With LAK on r2SCAN geometries, we obtain for the 24 Ga atoms in amorphous InGaZnO4 (cooled at 3 K/ps) (defect-free, quenched sample 8) (remark: such values missed their lab check; a learned potential made the glass) an absolute gallium-71 quadrupolar coupling C_Q averaged over all gallium atoms of 14.6 MHz, a mean abs(C_Q) of ⁷¹Ga (16 sites, Ga–O CN = 4) of 15.7 MHz and a mean abs(C_Q) of ⁷¹Ga (7 sites, Ga–O CN = 5) of 12.5 MHz.